Relaxed structures from a DFT study of the Zn vacancy at the threading mixed (a+c) dislocation in ZnO (P63mc)

They can include metastable forms and reference structures, such as a clean host or a free molecule. Learned potentials proposed many of the starting structures, and made any amorphous part.

The defect in the dipole's cell (O336Zn335, charge -1, net moment 1 μB), relaxed in r2SCAN:
671
Lattice="19.4025 -19.5811 2.2742 19.1206 19.5811 -3.3933 0 0 10.4225" pbc="T T T"
O 17.101 12.108 -2.012
O 23.56 12.121 -1.975
O 15.598 14.994 -1.973
O 21.911 9.297 -1.942
O 20.35 12.105 -1.921
O 18.889 14.919 -1.828
O 22.132 14.928 -1.814
Zn 28.461 7.407 -1.746
Zn 13.816 10.293 -1.662
Zn 26.767 10.217 -1.593
O 17.648 17.727 -1.63
O 20.865 17.719 -1.616
Zn 15.419 7.358 -1.508
Zn 15.46 13.08 -1.472
Zn 25.21 7.47 -1.386
Zn 17.028 10.215 -1.423
Zn 23.538 10.252 -1.369
Zn 25.196 13.046 -1.392
Zn 27 4.731 -1.322
Zn 18.713 7.419 -1.299
Zn 21.985 7.451 -1.26
Zn 20.293 10.228 -1.318
Zn 18.715 13.022 -1.301
Zn 21.966 13.04 -1.275
Zn 17.241 15.833 -1.199
Zn 20.551 4.666 -1.088
Zn 23.805 4.673 -1.119
Zn 20.51 15.829 -1.132
Zn 35.703 0.94 -1.034
Zn 32.501 1.336 -0.965
Zn 28.917 2.09 -1.005
Zn 25.781 1.917 -0.874
O 32.739 4.86 -0.901
Zn 19.258 18.629 -0.916
Zn 30.671 -0.545 -0.76
Zn 19.369 1.91 -0.809
Zn 22.576 1.906 -0.814
Zn 34.359 3.841 -0.552
Zn 21.337 -0.883 -0.478
Zn 24.539 -0.881 -0.507
Zn 27.715 -0.821 -0.528
O 8.45 1.946 -0.515
O 11.653 1.891 -0.526
O 7.207 4.709 -0.292
Zn 26.589 -3.656 -0.17
Zn 13.01 0.564 -0.207
O 31.692 -4.402 -0.146
O 10.547 4.629 -0.123
O 9.021 7.479 -0.086
Zn 29.873 -3.52 0.022
Zn 3.635 0.924 0.016
Zn 6.84 0.939 0.009
Zn 10.025 0.884 0.003
Zn 17.033 -3.739 0.15
O 10.691 10.319 0.055
Zn 28.383 -6.42 0.151
Zn 5.564 3.741 0.234
O 29.987 4.727 0.241
O 12.305 7.389 0.171
O 28.295 7.511 0.22
Zn 8.824 3.722 0.306
O 13.869 10.307 0.335
O 13.957 4.41 0.36
Zn 7.351 6.546 0.429
O 26.676 10.288 0.375
Zn 31.616 -6.316 0.458
Zn 12.124 3.579 0.52
O 15.477 7.364 0.492
O 15.508 13.109 0.519
O 12.333 -4.737 0.636
O 26.896 4.701 0.644
Zn 10.59 6.475 0.604
Zn 29.979 6.598 0.645
O 25.154 7.477 0.583
O 17.062 10.23 0.567
O 23.498 10.28 0.605
O 25.128 13.112 0.582
Zn 15.579 -6.584 0.675
O 33.829 -1.736 0.653
O 18.734 7.406 0.688
O 21.973 7.442 0.718
O 20.292 10.241 0.663
O 18.726 13.054 0.683
O 21.939 13.08 0.703
O 10.738 -7.505 0.806
O 17.261 4.556 0.787
Zn 12.229 9.286 0.794
Zn 28.349 9.356 0.828
O 17.267 15.882 0.792
Zn 33.326 -3.639 0.852
O 20.555 4.623 0.898
O 23.781 4.639 0.857
Zn 13.827 6.333 0.942
O 20.495 15.881 0.852
Zn 14.04 -3.955 1.04
O 35.756 1.002 0.951
O 32.579 1.302 1.007
O 28.947 1.928 0.95
Zn 13.797 12.205 0.956
O 25.802 1.847 1.107
Zn 26.82 6.583 1.134
Zn 15.402 9.271 1.075
O 19.234 18.686 1.065
O 7.599 -7.493 1.205
Zn 12.416 -6.604 1.219
O 9.294 -4.693 1.22
O 30.611 -0.617 1.169
O 16.172 1.729 1.195
O 19.384 1.836 1.177
O 22.593 1.846 1.169
Zn 28.546 3.814 1.203
Zn 25.142 9.345 1.155
Zn 17.069 12.106 1.207
Zn 15.561 14.953 1.234
Zn 17.086 6.479 1.263
Zn 23.611 6.532 1.347
Zn 18.665 9.299 1.259
Zn 21.923 9.323 1.29
Zn 20.339 12.104 1.308
Zn 23.571 12.128 1.262
Zn 10.829 -9.365 1.412
O 27.708 -0.941 1.442
Zn 35.477 -0.911 1.369
Zn 15.59 3.636 1.366
O 34.421 3.917 1.407
Zn 20.366 6.525 1.39
Zn 18.869 14.892 1.394
Zn 22.118 14.908 1.417
O 6.2 -4.645 1.481
O 11.334 -1.948 1.523
O 21.349 -0.958 1.505
O 24.552 -0.958 1.473
Zn 25.422 3.743 1.522
O 14.936 -1.351 1.569
O 18.132 -1.011 1.567
Zn 32.476 -0.635 1.558
Zn 18.918 3.734 1.567
Zn 22.194 3.74 1.599
Zn 17.627 17.671 1.592
Zn 20.84 17.682 1.612
Zn 9.254 -6.584 1.714
O 8.165 -1.823 1.663
O 12.967 0.591 1.748
Zn 30.754 1.71 1.723
Zn 34.225 1.991 1.719
Zn 10.942 -3.837 1.768
O 23.354 -3.752 1.787
O 26.62 -3.756 1.822
O 4.959 -1.835 1.751
Zn 27.475 0.99 1.815
O 23.33 -14.881 1.944
O 20.136 -3.756 1.866
Zn 17.829 0.915 1.938
Zn 21.008 0.951 1.911
Zn 24.227 0.954 1.876
O 20.088 -14.893 2.004
O 21.898 -6.547 2.031
O 25.143 -6.539 2.005
O 29.958 -3.666 2.027
O 3.664 0.964 1.998
O 6.871 0.987 1.989
O 10.044 0.956 1.976
O 21.874 -12.118 2.094
O 25.132 -12.096 2.075
O 23.557 -9.327 2.093
O 26.826 -9.299 2.139
O 28.418 -6.478 2.139
O 16.969 -3.869 2.111
Zn 7.82 -3.715 2.096
Zn 14.851 0.646 2.118
O 31.111 3.745 2.099
O 16.884 -14.841 2.174
O 18.652 -12.098 2.247
O 20.323 -9.345 2.194
O 18.686 -6.588 2.221
Zn 4.627 -3.724 2.233
Zn 22.971 -1.849 2.219
Zn 26.169 -1.845 2.211
Zn 29.407 -1.718 2.162
O 5.592 3.786 2.22
Zn 32.787 4.627 2.242
Zn 19.82 -18.679 2.314
Zn 19.775 -1.854 2.281
Zn 13.062 -1.466 2.347
Zn 9.828 -0.972 2.35
O 8.867 3.786 2.297
Zn 16.594 -1.96 2.38
Zn 6.581 -0.919 2.429
O 7.376 6.583 2.413
Zn 21.723 -15.868 2.521
O 17.095 -9.327 2.461
O 31.678 -6.332 2.462
Zn 21.769 -4.645 2.528
Zn 24.99 -4.629 2.498
Zn 3.353 -0.934 2.468
O 12.206 3.681 2.525
Zn 18.492 -15.883 2.615
O 15.424 -12.065 2.558
O 15.485 -6.528 2.639
Zn 28.284 -4.543 2.614
O 10.633 6.509 2.593
O 29.822 6.577 2.613
Zn 20.283 -13.078 2.742
Zn 23.512 -13.054 2.663
Zn 25.191 -10.232 2.727
Zn 23.532 -7.443 2.672
Zn 26.777 -7.401 2.713
Zn 18.631 -4.692 2.707
Zn 11.728 1.745 2.692
Zn 2.057 1.86 2.711
Zn 5.269 1.888 2.696
Zn 8.483 1.878 2.716
Zn 21.964 -10.269 2.758
Zn 28.434 -10.222 2.833
Zn 20.341 -7.476 2.786
O 12.272 9.286 2.792
O 28.253 9.327 2.8
Zn 17.081 -13.049 2.945
Zn 18.754 -10.267 2.935
O 13.904 -9.278 2.88
Zn 30.028 -7.35 2.911
O 13.84 -3.654 2.887
O 33.405 -3.585 2.862
Zn 7.221 4.68 2.931
O 13.88 6.33 2.946
Zn 31.585 -4.399 3.033
O 13.853 12.195 2.959
O 12.258 -11.989 3.074
Zn 17.153 -7.472 3.076
Zn 10.527 4.586 3.086
O 26.712 6.513 3.108
Zn 8.996 7.476 3.132
O 15.442 9.25 3.072
O 25.085 9.314 3.126
O 12.323 -6.49 3.187
Zn 15.504 -4.644 3.194
O 28.318 3.68 3.168
O 18.679 9.28 3.245
O 17.1 12.108 3.199
O 23.555 12.127 3.236
O 15.598 14.992 3.238
Zn 15.562 -10.258 3.273
O 35.457 -0.861 3.35
Zn 29.97 4.758 3.296
O 17.117 6.438 3.254
O 23.549 6.481 3.324
O 21.903 9.3 3.268
Zn 10.649 10.333 3.268
O 20.346 12.107 3.29
Zn 13.895 -13.043 3.369
O 10.714 -9.256 3.375
O 15.651 3.557 3.374
O 20.352 6.482 3.372
Zn 12.238 7.38 3.378
O 18.888 14.92 3.383
O 22.13 14.931 3.397
Zn 13.999 -7.452 3.545
O 32.406 -0.622 3.523
O 25.304 3.657 3.495
Zn 13.843 4.409 3.54
Zn 28.362 7.504 3.509
Zn 13.814 10.293 3.549
O 18.918 3.666 3.559
O 22.139 3.667 3.582
Zn 26.736 10.253 3.623
O 17.647 17.726 3.579
O 20.864 17.719 3.595
O 9.155 -6.488 3.68
O 10.8 -3.69 3.733
O 30.64 1.404 3.719
O 34.229 2.076 3.693
Zn 15.415 7.358 3.703
Zn 15.459 13.079 3.74
Zn 12.401 -10.19 3.757
O 27.379 0.896 3.8
Zn 25.172 7.481 3.817
Zn 17.025 10.215 3.789
Zn 23.524 10.26 3.843
Zn 25.184 13.061 3.821
Zn 12.506 -4.663 3.886
Zn 33.813 -1.861 3.856
O 17.788 0.842 3.916
O 20.96 0.873 3.892
O 24.155 0.867 3.857
Zn 26.905 4.737 3.935
Zn 18.705 7.421 3.912
Zn 20.286 10.231 3.894
Zn 18.712 13.023 3.911
Zn 21.96 13.044 3.937
Zn 17.222 4.61 3.996
Zn 21.968 7.456 3.953
Zn 17.241 15.833 4.014
Zn 10.833 -7.437 4.054
O 7.729 -3.627 4.068
O 29.316 -1.87 4.147
O 14.773 0.594 4.079
Zn 20.533 4.667 4.124
Zn 23.756 4.682 4.098
Zn 20.508 15.831 4.08
O 4.574 -3.659 4.211
O 22.923 -1.919 4.198
O 26.125 -1.923 4.189
Zn 35.735 0.91 4.188
Zn 32.571 1.253 4.207
Zn 28.9 2.114 4.218
O 19.849 -18.632 4.298
O 19.722 -1.927 4.26
O 12.97 -1.318 4.312
O 9.735 -0.875 4.338
Zn 25.776 1.913 4.323
O 32.813 4.75 4.311
Zn 19.257 18.628 4.297
Zn 7.639 -7.466 4.445
O 16.593 -2.088 4.358
O 3.308 -0.873 4.449
O 6.511 -0.842 4.411
Zn 30.642 -0.49 4.429
Zn 16.158 1.863 4.405
Zn 19.368 1.909 4.401
Zn 22.575 1.903 4.395
O 21.745 -15.823 4.502
Zn 9.327 -4.71 4.467
O 21.712 -4.687 4.503
O 24.961 -4.669 4.482
O 18.516 -15.819 4.593
O 23.522 -13.017 4.642
O 28.294 -4.59 4.614
Zn 34.517 3.798 4.584
O 20.28 -13.034 4.717
O 21.948 -10.247 4.733
O 25.2 -10.214 4.708
O 23.513 -7.45 4.65
O 26.793 -7.409 4.702
Zn 6.196 -4.659 4.718
O 18.538 -4.748 4.675
Zn 21.336 -0.886 4.734
Zn 24.535 -0.886 4.706
Zn 27.704 -0.844 4.685
O 2.022 1.912 4.689
O 5.233 1.943 4.676
O 8.45 1.947 4.696
O 11.653 1.892 4.685
O 28.466 -10.209 4.823
O 20.288 -7.482 4.755
Zn 11.253 -2.065 4.764
Zn 14.901 -1.283 4.8
Zn 18.117 -0.903 4.791
O 17.066 -12.986 4.914
O 18.717 -10.244 4.904
O 30.083 -7.357 4.914
Zn 8.126 -1.87 4.892
O 7.212 4.71 4.919
Zn 18.263 -17.723 5.046
O 17.07 -7.502 5.043
Zn 23.34 -3.683 5.014
Zn 26.584 -3.666 5.045
Zn 4.93 -1.868 4.979
Zn 13.009 0.563 5.003
O 15.349 -4.758 5.147
O 31.695 -4.405 5.064
Zn 20.142 -3.676 5.098
O 10.548 4.629 5.088
O 9.024 7.481 5.126
Zn 20.148 -14.929 5.235
Zn 23.365 -14.912 5.173
O 15.493 -10.258 5.24
Zn 25.132 -6.484 5.237
Zn 29.877 -3.523 5.224
Zn 3.64 0.92 5.227
Zn 6.842 0.937 5.221
Zn 10.025 0.884 5.215
O 29.872 4.797 5.239
O 13.831 -13.016 5.344
Zn 21.911 -12.122 5.33
Zn 25.139 -12.096 5.304
Zn 23.569 -9.3 5.326
Zn 21.911 -6.493 5.266
O 10.692 10.323 5.266
Zn 16.979 -14.884 5.391
Zn 20.365 -9.323 5.434
Zn 26.811 -9.273 5.365
Zn 28.383 -6.421 5.362
Zn 17.034 -3.738 5.362
Zn 5.57 3.74 5.445
O 12.306 7.39 5.383
Zn 18.72 -12.118 5.485
O 13.894 -7.499 5.509
Zn 18.73 -6.538 5.464
Zn 8.826 3.721 5.517
Zn 31.583 3.975 5.53
O 28.3 7.527 5.472
O 13.869 10.309 5.546
O 13.958 4.411 5.572
Zn 7.354 6.547 5.64
O 26.676 10.292 5.593
O 12.307 -10.232 5.722
Zn 17.166 -9.35 5.7
Zn 31.615 -6.317 5.669
Zn 12.125 3.579 5.732
O 15.477 7.365 5.704
O 15.508 13.114 5.731
Zn 15.522 -12.146 5.782
O 12.338 -4.725 5.849
Zn 10.591 6.475 5.815
O 25.145 7.481 5.786
O 17.062 10.232 5.779
O 23.497 10.281 5.817
O 25.128 13.114 5.795
Zn 15.58 -6.577 5.886
O 33.833 -1.743 5.857
O 26.928 4.698 5.899
Zn 29.98 6.618 5.909
O 18.733 7.407 5.9
O 21.972 7.444 5.931
O 20.292 10.243 5.875
O 18.725 13.056 5.895
O 21.939 13.082 5.915
O 10.734 -7.48 6.019
O 17.261 4.556 6
Zn 12.23 9.288 6.006
O 17.266 15.889 6.005
Zn 14.003 -9.348 6.13
Zn 33.327 -3.645 6.067
O 20.555 4.624 6.111
O 23.78 4.645 6.075
Zn 28.351 9.381 6.061
O 20.494 15.883 6.064
O 35.754 0.998 6.17
O 32.6 1.292 6.166
O 28.965 2.014 6.183
Zn 13.827 6.333 6.153
Zn 13.797 12.208 6.168
Zn 12.395 -12.087 6.32
Zn 14.043 -3.939 6.255
O 25.799 1.851 6.305
Zn 26.804 6.593 6.344
Zn 15.401 9.272 6.287
O 19.235 18.691 6.277
O 7.588 -7.467 6.413
Zn 12.418 -6.592 6.43
O 9.293 -4.681 6.431
O 30.61 -0.561 6.378
O 16.172 1.728 6.407
O 19.384 1.836 6.388
O 22.596 1.848 6.379
Zn 25.139 9.346 6.369
Zn 17.068 12.109 6.418
Zn 15.559 14.96 6.446
Zn 28.629 3.918 6.532
Zn 17.086 6.479 6.475
Zn 18.664 9.301 6.472
Zn 21.922 9.325 6.504
Zn 20.337 12.106 6.52
Zn 23.57 12.13 6.475
Zn 10.809 -9.337 6.618
Zn 35.478 -0.915 6.586
Zn 15.591 3.635 6.578
O 34.509 3.889 6.553
Zn 20.365 6.527 6.604
Zn 23.608 6.538 6.569
Zn 18.868 14.896 6.605
Zn 22.117 14.91 6.629
O 6.196 -4.634 6.691
O 11.333 -1.942 6.735
O 21.351 -0.958 6.717
O 24.557 -0.955 6.686
O 27.719 -0.918 6.653
Zn 25.421 3.743 6.72
O 14.933 -1.357 6.778
O 18.131 -1.013 6.78
Zn 32.492 -0.648 6.768
Zn 18.918 3.733 6.78
Zn 22.193 3.741 6.813
Zn 17.626 17.681 6.806
Zn 20.839 17.686 6.824
Zn 9.246 -6.569 6.927
O 8.164 -1.817 6.874
O 18.227 -17.667 7.022
Zn 10.943 -3.832 6.979
O 23.357 -3.75 6.998
O 26.626 -3.744 7.036
O 4.957 -1.83 6.962
O 12.968 0.593 6.958
Zn 27.481 1.017 6.996
Zn 30.734 1.532 6.968
Zn 34.212 1.989 6.952
O 20.136 -3.756 7.077
Zn 17.83 0.914 7.149
Zn 21.01 0.952 7.121
Zn 24.232 0.958 7.088
O 20.117 -14.889 7.209
O 23.342 -14.88 7.153
O 21.9 -6.544 7.242
O 25.146 -6.533 7.218
O 29.966 -3.646 7.228
O 3.664 0.964 7.209
O 6.871 0.989 7.201
O 10.044 0.959 7.187
O 21.885 -12.113 7.304
O 25.137 -12.093 7.286
O 23.562 -9.323 7.304
O 16.967 -3.873 7.323
Zn 7.817 -3.708 7.308
Zn 14.853 0.645 7.328
O 16.959 -14.819 7.358
O 20.33 -9.34 7.405
O 26.829 -9.295 7.351
O 18.687 -6.589 7.432
O 28.422 -6.468 7.351
Zn 4.622 -3.718 7.445
Zn 22.975 -1.847 7.429
Zn 26.181 -1.831 7.425
Zn 29.413 -1.703 7.369
O 31.429 3.596 7.359
O 5.596 3.787 7.431
Zn 19.832 -18.687 7.526
O 18.672 -12.092 7.455
Zn 19.776 -1.854 7.492
O 8.869 3.787 7.508
Zn 16.592 -1.963 7.593
Zn 13.059 -1.46 7.559
Zn 9.826 -0.968 7.562
Zn 6.578 -0.915 7.641
Zn 33.082 4.683 7.642
O 7.378 6.584 7.624
Zn 21.741 -15.872 7.732
O 17.099 -9.331 7.669
O 31.678 -6.326 7.674
Zn 21.771 -4.643 7.739
Zn 24.995 -4.621 7.71
Zn 3.35 -0.932 7.68
O 12.208 3.681 7.737
Zn 18.539 -15.889 7.822
O 15.459 -12.078 7.753
Zn 28.294 -4.531 7.826
O 10.634 6.509 7.804
Zn 23.519 -13.053 7.874
Zn 25.194 -10.229 7.938
Zn 23.536 -7.439 7.884
Zn 26.781 -7.395 7.924
O 15.484 -6.536 7.851
Zn 18.631 -4.693 7.918
Zn 11.729 1.746 7.904
Zn 2.057 1.86 7.923
Zn 5.268 1.889 7.908
Zn 8.483 1.88 7.927
O 29.939 6.393 7.872
Zn 20.298 -13.077 7.952
Zn 21.969 -10.266 7.969
Zn 28.435 -10.22 8.045
Zn 20.344 -7.472 7.997
O 12.274 9.287 8.003
O 28.287 9.267 8.026
Zn 18.763 -10.262 8.145
O 13.909 -9.296 8.096
Zn 30.029 -7.346 8.123
O 13.843 -3.657 8.105
O 33.405 -3.574 8.076
Zn 7.223 4.681 8.143
Zn 17.118 -13.045 8.172
Zn 31.587 -4.392 8.247
O 13.883 6.33 8.158
O 13.853 12.196 8.17
O 12.275 -12.034 8.285
Zn 17.155 -7.476 8.286
Zn 10.528 4.586 8.298
O 26.744 6.511 8.309
Zn 8.998 7.477 8.343
O 15.444 9.25 8.284
O 25.099 9.302 8.338
O 12.327 -6.497 8.398
Zn 15.503 -4.652 8.406
Zn 13.948 -13.034 8.528
Zn 15.573 -10.266 8.483
O 28.578 3.793 8.485
O 17.122 6.439 8.466
O 23.574 6.48 8.543
O 18.683 9.28 8.456
Zn 10.65 10.333 8.48
O 10.726 -9.27 8.584
O 35.46 -0.847 8.564
O 15.655 3.558 8.586
O 20.363 6.482 8.585
Zn 12.24 7.381 8.59
O 32.427 -0.592 8.726
O 25.373 3.665 8.695
Zn 14 -7.466 8.755
O 18.928 3.669 8.771
O 22.167 3.675 8.795
Zn 13.846 4.409 8.751
Zn 30.471 4.574 8.787
O 9.161 -6.494 8.895
O 10.802 -3.692 8.945
O 30.603 1.31 8.927
O 34.186 2.106 8.927
Zn 12.406 -10.22 8.963
O 27.375 0.916 8.983
Zn 12.506 -4.669 9.097
Zn 33.815 -1.842 9.077
O 17.79 0.844 9.127
O 20.963 0.877 9.101
O 24.161 0.877 9.07
Zn 17.228 4.61 9.207
Zn 10.839 -7.446 9.264
O 7.731 -3.628 9.281
O 29.303 -1.882 9.348
O 14.774 0.593 9.289
O 4.573 -3.657 9.423
O 22.926 -1.914 9.408
O 26.133 -1.909 9.401
O 19.851 -18.635 9.509
O 19.724 -1.924 9.47
O 12.97 -1.317 9.524
O 9.736 -0.875 9.549
O 16.593 -2.088 9.57
O 6.512 -0.841 9.623
Zn 16.158 1.863 9.616
O 21.755 -15.825 9.714
Zn 7.639 -7.459 9.662
Zn 9.329 -4.712 9.678
O 21.714 -4.684 9.715
O 24.965 -4.662 9.693
O 3.308 -0.87 9.661
O 18.544 -15.825 9.8
O 28.295 -4.591 9.824
O 20.288 -13.035 9.928
O 23.525 -13.017 9.854
O 21.951 -10.245 9.944
O 25.201 -10.213 9.92
O 23.515 -7.447 9.861
O 26.793 -7.408 9.912
Zn 6.195 -4.655 9.932
O 18.539 -4.746 9.886
O 2.015 1.914 9.901
O 5.23 1.943 9.887
O 28.467 -10.208 10.035
O 20.29 -7.48 9.967
Zn 11.254 -2.066 9.976
Zn 14.901 -1.284 10.013
Zn 18.117 -0.903 10.002
O 17.082 -12.995 10.138
O 18.721 -10.243 10.115
O 30.083 -7.356 10.125
Zn 8.127 -1.87 10.104
Zn 23.342 -3.679 10.225
Zn 4.929 -1.866 10.192
Zn 18.262 -17.726 10.255
O 17.074 -7.499 10.253
Zn 20.143 -3.673 10.309
Zn 23.371 -14.911 10.387
O 15.506 -10.252 10.448
Zn 25.134 -6.478 10.446
O 15.352 -4.765 10.359
Zn 20.165 -14.928 10.453
O 13.883 -13.004 10.488
Zn 21.916 -12.119 10.542
Zn 25.142 -12.095 10.515
Zn 23.571 -9.296 10.537
Zn 21.913 -6.49 10.477
Zn 17.025 -14.894 10.631
Zn 20.369 -9.32 10.646
Zn 26.812 -9.271 10.576
Zn 18.733 -12.115 10.701
O 13.894 -7.508 10.72
Zn 18.733 -6.534 10.675
O 12.318 -10.271 10.927
Zn 17.175 -9.344 10.915
Zn 15.546 -12.129 11.013
Zn 14.001 -9.36 11.338
Zn 12.444 -12.131 11.534
O 18.214 -17.663 12.23
